{"compound": "NbGa2", "space_group": "P6_222", "method": "r2SCAN meta-GGA", "DOS near EF (about ±0.2 eV) [states/eV per atom]": 0.608}
{"compound": "Rb2PbClF6", "space_group": "Fm-3m", "method": "TPSS", "DOS near EF (about ±0.2 eV) [states/eV per atom]": 0.872}
{"compound": "Mn4GaAlB4", "space_group": "C2/m", "system": "(010) biaxial strain, ε = +1%", "method": "DFT (PBE)", "DOS near EF (about ±0.2 eV) [states/eV per atom]": 0.550, "degree of spin polarisation around EF [%]": 26.77, "maximum site-projected spin moment [Bohr magnetons]": 0.465, "energy difference ΔE with respect to the unstrained lattice [meV per atom]": 2.358, "average in-plane stress (σxx + σyy)/2 (tensile > 0) [GPa]": 4.654}
{"compound": "TiMoSi4", "space_group": "F222", "method": "DFT (PBEsol)", "DOS near EF (about ±0.2 eV) [states/eV per atom]": 0.361}
{"compound": "rock-salt TmN", "method": "WC", "DOS near EF (about ±0.2 eV) [states/eV per atom]": 2.312, "mean magnitude of the group velocity on the Fermi surface [10⁵ m/s]": 0.953, "degree of spin polarisation around EF [%]": -98.32, "maximum site-projected spin moment [Bohr magnetons]": 1.820}
{"compound": "TiCoGe", "space_group": "P-62m", "method": "AM05", "DOS near EF (about ±0.2 eV) [states/eV per atom]": 0.832, "maximum site-projected spin moment [Bohr magnetons]": 0.000}
{"compound": "TaCr4C5", "space_group": "R-3m", "system": "ferromagnetic", "method": "LAK", "DOS near EF (about ±0.2 eV) [states/eV per atom]": 0.332, "degree of spin polarisation around EF [%]": 45.91, "maximum site-projected spin moment [Bohr magnetons]": 2.211}
{"compound": "NbV", "space_group": "Cmmm", "system": "(010) biaxial strain, ε = +2.4%", "method": "LAK", "DOS near EF (about ±0.2 eV) [states/eV per atom]": 1.692, "mean magnitude of the group velocity on the Fermi surface [10⁵ m/s]": 3.735, "energy difference ΔE with respect to the unstrained lattice [meV per atom]": 11.71, "average in-plane stress (σxx + σyy)/2 (tensile > 0) [GPa]": 3.509}
{"compound": "Pt3NiGe2Si2", "space_group": "Pm", "method": "DFT (PBE)", "DOS near EF (about ±0.2 eV) [states/eV per atom]": 0.285}
{"compound": "LiOsO3", "space_group": "R-3c", "system": "(0001) biaxial strain, ε = +1.5%", "method": "r2SCAN meta-GGA", "DOS near EF (about ±0.2 eV) [states/eV per atom]": 0.517, "energy difference ΔE with respect to the unstrained lattice [meV per atom]": 4.020, "average in-plane stress (σxx + σyy)/2 (tensile > 0) [GPa]": 4.407}
{"compound": "VNbO4", "space_group": "Cmmm", "system": "(001) biaxial strain, ε = +1%", "method": "MS2", "DOS near EF (about ±0.2 eV) [states/eV per atom]": 0.306, "degree of spin polarisation around EF [%]": 69.65, "maximum site-projected spin moment [Bohr magnetons]": 1.611}
{"compound": "AlW", "space_group": "Cmmm", "method": "PW91", "DOS near EF (about ±0.2 eV) [states/eV per atom]": 0.478, "mean magnitude of the group velocity on the Fermi surface [10⁵ m/s]": 7.123}
{"compound": "Sn2P", "space_group": "I4_1/amd", "system": "(001) biaxial strain, ε = +2.25%", "method": "r2SCAN meta-GGA", "DOS near EF (about ±0.2 eV) [states/eV per atom]": 0.359}
{"compound": "TaWMo2", "space_group": "P2/m", "system": "(001) biaxial strain, ε = +1%", "method": "revPBE", "DOS near EF (about ±0.2 eV) [states/eV per atom]": 0.422, "mean magnitude of the group velocity on the Fermi surface [10⁵ m/s]": 7.104, "energy difference ΔE with respect to the unstrained lattice [meV per atom]": 4.440, "average in-plane stress (σxx + σyy)/2 (tensile > 0) [GPa]": 4.023}
{"compound": "MoReS3Te", "space_group": "P3m1", "system": "(0001)-plane biaxial strain: -1.5%, cell clamped out of plane", "method": "PBE+D3(BJ)", "DOS near EF (about ±0.2 eV) [states/eV per atom]": 0.303, "energy difference ΔE with respect to the unstrained lattice [meV per atom]": 6.836, "average in-plane stress (σxx + σyy)/2 (tensile > 0) [GPa]": -4.067}
{"compound": "Cu3Ga", "space_group": "Pmmm", "method": "RPBE", "DOS near EF (about ±0.2 eV) [states/eV per atom]": 0.298, "mean magnitude of the group velocity on the Fermi surface [10⁵ m/s]": 9.902}
{"compound": "GaAlCO", "space_group": "P3m1", "system": "at a pressure of 20 GPa", "method": "DFT-LDA", "remark": "doubtful: the average over energy may be far from the value at the Fermi level itself, and can even change the other way", "DOS near EF (about ±0.2 eV) [states/eV per atom]": 0.103}
{"compound": "Cr2HF", "space_group": "P-4m2", "system": "at a pressure of 1.5 GPa", "method": "DFT (PBE)", "remark": "not the ground state", "DOS near EF (about ±0.2 eV) [states/eV per atom]": 1.139, "mean magnitude of the group velocity on the Fermi surface [10⁵ m/s]": 1.541, "degree of spin polarisation around EF [%]": 62.57, "maximum site-projected spin moment [Bohr magnetons]": 2.378}
{"compound": "Cd2AuAg", "space_group": "Fm-3m", "method": "DFT (PBE)", "DOS near EF (about ±0.2 eV) [states/eV per atom]": 0.238, "mean magnitude of the group velocity on the Fermi surface [10⁵ m/s]": 14.83}
{"compound": "NiAs-type MoN", "system": "(0001) biaxial strain, ε = +0.5%", "method": "DFT (PBEsol)", "DOS near EF (about ±0.2 eV) [states/eV per atom]": 0.464, "mean magnitude of the group velocity on the Fermi surface [10⁵ m/s]": 6.976, "energy difference ΔE with respect to the unstrained lattice [meV per atom]": 1.000, "average in-plane stress (σxx + σyy)/2 (tensile > 0) [GPa]": 3.312}
{"compound": "MoRu3", "space_group": "P6_3/mmc", "system": "(0001) biaxial strain, ε = -1.5%", "method": "DFT (PBE)", "DOS near EF (about ±0.2 eV) [states/eV per atom]": 0.946, "energy difference ΔE with respect to the unstrained lattice [meV per atom]": 13.26, "average in-plane stress (σxx + σyy)/2 (tensile > 0) [GPa]": -10.04}
{"compound": "TaTiRu2", "space_group": "P4/mmm", "system": "+4.5% shear strain between [110] and [001]", "method": "r2SCAN meta-GGA", "remark": "doubtful", "DOS near EF (about ±0.2 eV) [states/eV per atom]": 0.792}
{"compound": "Ru5Pt3", "space_group": "P-6m2", "system": "(0001) biaxial strain, ε = +1%", "method": "vdW-DF-C09", "DOS near EF (about ±0.2 eV) [states/eV per atom]": 1.153}
{"compound": "Sr2TiNbO6", "space_group": "P4/mmm", "system": "+0.8% strain applied along the [001] axis", "method": "r2SCAN meta-GGA", "DOS near EF (about ±0.2 eV) [states/eV per atom]": 0.196}